Computed values

Formula; Symmetry; Case; Functional; WF [eV]
Pd4Cu5; I4/mmm; (110) surface, 22.6 Å film; HSE06; 4.65